DFT results

zinc-blende SiGe, (V_Si–C_Si) defect complex, an ordered alloy, charge -1, Cs symmetry, local vibrational mode: the highest of 3 | r2SCAN meta-GGA (remark: the ground state's spin is unsure; a nearby empty level may soften the modes too much; the cell may be too small) | Δω_harm (¹²C→¹³C at defect C): -19.0 1/cm
amorphous In-Ga-Zn-O (In:Ga:Zn = 5:1:6), O atom (bonded to 2 In and 2 Zn at 1.92 to 2.40 Å), non-defective cell, melt-quench realization 7 | HSE06 on r2SCAN geometries (remark: such values missed their lab check; a learned potential made the glass) | ¹⁷O quadrupolar coupling constant C_Q: 4.90 MHz